cubic copper dichloride [No. 225] | MACE-MPA-0 (machine-learned potential) (remark: doubtful: it includes the strain energy of another functional's geometry) | E_form: -0.17 eV/atom [measured: CuCl2 (C2/m): formation enthalpy = -220.1 kJ/mol, or -0.7604 eV/atom (298 K)]